DFT results

formula	space group	system	method	remark	result	experiment
CrRh₂S₄	#227	-	SCAN+rVV10	-	largest local magnetic moment (spin contribution) 3.177 Bohr magnetons	-
CoAl₂SO₈	#65	under biaxial strain of -0.8% in the (001) plane	r2SCAN-L	-	largest local magnetic moment (spin contribution) 0.669 Bohr magnetons	-
CsTmS₂	#194	-	HSE12s	-	largest local magnetic moment (spin contribution) 1.971 Bohr magnetons	-
Cr₂AgSe₄	#227	two-up, two-down spin sequence	DFT-PBEsol	-	largest local magnetic moment (spin contribution) 2.684 Bohr magnetons; relative energy (ferromagnetic start = 0) 112.6 meV per Cr atom; density of states N(E) averaged over approximately E_F ± 0.4 eV 0.548 states/eV per atom	-
HfCuF6	P-3	-	MVS	-	largest local magnetic moment (spin contribution) 0.934 Bohr magnetons	-
PbAg2IrF8	P2/m	-	DFT-HSE06	-	largest local magnetic moment (spin contribution) 0.805 Bohr magnetons	-
Na₂VS₂F	#12	at 16 GPa	DFT-HSE06	doubtful: it relaxed to a cell whose proportions differ from the given one's by over 8%	largest local magnetic moment (spin contribution) 1.700 Bohr magnetons	-
K₂AgMnBr₆	#12	ferromagnetically ordered	DFT-r2SCAN	-	largest local magnetic moment (spin contribution) 4.130 Bohr magnetons	-
Sc₃CoPt₂	#123	at 4 GPa	LDA (VWN)	doubtful	largest local magnetic moment (spin contribution) 0.272 Bohr magnetons	-
MnS₂	#186	-	r2SCAN+rVV10	-	largest local magnetic moment (spin contribution) 3.165 Bohr magnetons	MnS2 (Pa-3): ordered moment 5 μB (for Mn, 4.2 K)
NiTa₂Cl₁₂	#2	-	TASK	-	largest local magnetic moment (spin contribution) 1.624 Bohr magnetons	-
Sr₂CuCrO₃S	#59	90-degree spiral spin configuration	DFT-PBEsol	-	largest local magnetic moment (spin contribution) 2.597 Bohr magnetons; relative energy (ferromagnetic start = 0) -7.135 meV per Cr atom	-
BaSrScFeO6	F-43m	on the lattice of BaSrScTiO6	r2SCAN+rVV10	-	largest local magnetic moment (spin contribution) 2.517 Bohr magnetons	-
YCr₂AlO₆	#146	R3 ordered phase, 12% dissimilar pairs	DFT-PBEsol	not the ground state	largest local magnetic moment (spin contribution) 2.545 Bohr magnetons; E − E(R3 order, 100% unlike pairs) -0.070 meV atom⁻¹	-
Ba₂VO₃H	#71	at 6 GPa	TM	-	largest local magnetic moment (spin contribution) 1.584 Bohr magnetons	-
MnGeCl₄	#12	-	LDA+U	-	largest local magnetic moment (spin contribution) 4.580 Bohr magnetons	-
InMnGaF6	P312	-	TASK	-	largest local magnetic moment (spin contribution) 4.698 Bohr magnetons	-
CrPd₅Te	#123	at 4 GPa	DFT-HSE06	-	largest local magnetic moment (spin contribution) 3.801 Bohr magnetons	-
CuP₂MoSe₆	#5	-	PBEsol+SOC	-	largest local magnetic moment (spin contribution) 2.126 Bohr magnetons; largest magnitude of the atomic orbital moment μ_L 0.017 Bohr magnetons	-
CoFeBi₂O₈	#65	-	DFT-HSE06	-	largest local magnetic moment (spin contribution) 2.489 Bohr magnetons	-
Li3UO4	I4/mmm	-	TM	-	largest local magnetic moment (spin contribution) 1.061 Bohr magnetons	-
RbFeO₆I	#149	at 10 GPa	DFT-PBEsol	-	largest local magnetic moment (spin contribution) 1.675 Bohr magnetons	-
V₂Se₃Te	#160	-	PBEsol+SOC	-	largest local magnetic moment (spin contribution) 0.950 Bohr magnetons; largest magnitude of the atomic orbital moment μ_L 0.006 Bohr magnetons	-
VSn2O6	P42/mnm	-	DFT-PBEsol	not the ground state	largest local magnetic moment (spin contribution) 0.952 Bohr magnetons; median photon energy of the optical transitions 4.657 eV	-
VO₂	#88	with the lattice vectors of NbO₂	DFT-r2SCAN	doubtful: two programs disagree under PBEsol	largest local magnetic moment (spin contribution) 0.903 Bohr magnetons	-
TiV₃O₈	#6	-	HSEsol	-	largest local magnetic moment (spin contribution) 1.051 Bohr magnetons	-
Co₂PtSiO₄	#42	-	optB88-vdW	-	largest local magnetic moment (spin contribution) 2.417 Bohr magnetons	-
FeGe₂F₆	#2	-	DFT-HSE06	-	largest local magnetic moment (spin contribution) 3.740 Bohr magnetons	-
Na₂ScCrSe₄	#10	up-up-down spin configuration	B1WC	-	largest local magnetic moment (spin contribution) 3.059 Bohr magnetons; relative energy (ferromagnetic start = 0) 13.02 meV per Cr atom	-
Mn₂SiSe₄	#121	-	PBEsol+SOC	-	largest local magnetic moment (spin contribution) 3.965 Bohr magnetons; largest magnitude of the atomic orbital moment μ_L 0.015 Bohr magnetons	-
MnSe	#164	under biaxial strain of +2% in the (0001) plane	DFT-r2SCAN	-	largest local magnetic moment (spin contribution) 4.224 Bohr magnetons	-
C₄H₁₆Cl₄FeN₂	#14	at 0.5 GPa	r2SCAN+rVV10	-	largest local magnetic moment (spin contribution) 3.475 Bohr magnetons	-